{"formula": "BaCoGa2", "sg": "P21/m", "xc": "HISS", "calculated band gap [eV]": 0.0}